compound; symmetry; system; measured; method; remark; result
C9H9ClO3; P21; at 0.5 GPa; -; rVV10; -; hole mass (harmonic mean over directions) 2.380 m_e
C16H10HgN4O2; P-1; at 2 GPa; -; r2SCAN+D3(BJ); -; hole mass (harmonic mean over directions) 1.393 m_e
chalcopyrite CuAlS2; I-42d; +6.75% shear strain between [100] and [001]; unstrained CuAlS2 (I-42d): hole mass 1.1 m_e (single crystal, heavy holes, topmost valence band V1, from exciton translation mass 1.0-1.3, exciton reflectivity analysis); mBJ; -; hole mass (harmonic mean over directions) 1.628 m_e
tetragonal CdRbCl2Br; P4/mmm, No. 123; ε = +2% along [001], all other strain components zero; -; EV93; doubtful; hole mass (harmonic mean over directions) 0.670 m_e
In2Ga2P3As; Pm; +1.5% biaxial strain in the (001) plane; -; r2SCAN; -; "hole mass (harmonic mean over directions) 0.163 m_e; energy relative to the unstrained cell 4.598 meV/atom; mean in-plane stress, positive in tension 2.137 GPa"
orthorhombic strontium niobium oxide (SrNb2O6); Pmma, No. 51; -; -; PBEsol; -; "hole mass (harmonic mean over directions) 2.197 m_e; median energy of the optical transitions 5.767 eV"
rock-salt BaO; Fm-3m, No. 225; under +4.5% shear between [001] and [110]; -; LDA; doubtful; hole mass (harmonic mean over directions) 0.928 m_e
tetragonal Pb5S2SeTe2; I4mm, No. 107; -; -; PBEsol; -; hole mass (harmonic mean over directions) 0.258 m_e
orthorhombic barium strontium zirconium oxide (Ba2SrZr3O9); Pmm2, No. 25; -; -; SCAN; -; hole mass (harmonic mean over directions) 1.427 m_e
triclinic C3H6N8O6; P-1, No. 2; at 1 GPa; -; PBEsol+D3(BJ); doubtful; hole mass (harmonic mean over directions) 4.659 m_e
trigonal Al4In2As3P3; P3m1, No. 156; (0001) biaxial strain, ε = -0.75%; -; PBEsol; -; "hole mass (harmonic mean over directions) 0.246 m_e; energy relative to the unstrained cell 1.295 meV/atom; mean in-plane stress, positive in tension -1.176 GPa"
cubic TaYCdSrO6; F-43m, No. 216; cell parameters taken from SrMgYTaO6; -; SCAN; -; hole mass (harmonic mean over directions) 0.557 m_e
rhombohedral BiAsS3; R3m, No. 160; -; -; LDA; -; hole mass (harmonic mean over directions) 0.873 m_e
Cu4Al2InBS8; C2; +1% biaxial strain in the (001) plane, other dimensions held; -; SCAN; -; hole mass (harmonic mean over directions) 0.914 m_e
Ba2BiTaO6; C2/m; -4.5% uniaxial strain along [010]; -; r2SCAN; -; "hole mass (harmonic mean over directions) 0.418 m_e; energy relative to the unstrained cell 17.32 meV/atom; uniaxial stress, positive in tension -7.687 GPa"
monoclinic magnesium aluminum gallium telluride (Mg2Al3GaTe8); C2, No. 5; -; -; PBEsol; -; hole mass (harmonic mean over directions) 0.344 m_e
monoclinic Al4Ga2P3As3; Pm, No. 6; (001) biaxial strain, ε = -1%; -; PBEsol; -; "hole mass (harmonic mean over directions) 0.239 m_e; energy relative to the unstrained cell 2.426 meV/atom; mean in-plane stress, positive in tension -1.779 GPa"
MgBi2O4; C2/m; at 1.5 GPa; -; LAK; -; hole mass (harmonic mean over directions) 0.963 m_e
InAl3SbAs3; P3m1; +2% biaxial strain in the (0001) plane, other dimensions held; -; PBEsol; doubtful: the gap is so narrow that the bands may be inverted; hole mass (harmonic mean over directions) 0.153 m_e
cubic platinum nitride (PtN2); Pa-3, No. 205; under biaxial strain of +1.6% in the (001) plane, other dimensions fixed; -; r2SCAN+D3(BJ)+SOC; doubtful; hole mass (harmonic mean over directions) 0.284 m_e
orthorhombic CBr4; Cmc2_1, No. 36; -; -; rev-vdW-DF2; -; hole mass (harmonic mean over directions) 1.529 m_e
trigonal Al3Ga3P4Sb2; P3m1, No. 156; -; -; r2SCAN; doubtful: the gap is so narrow that the bands may be inverted; hole mass (harmonic mean over directions) 0.242 m_e
hexagonal barium palladium oxide (BaPdO3); P6_3/mmc, No. 194; -; -; WC; doubtful; hole mass (harmonic mean over directions) 3.041 m_e
tetragonal lead cadmium sulfide (Pb3Cd2S5); I4/mmm, No. 139; -; -; r2SCAN; -; hole mass (harmonic mean over directions) 0.262 m_e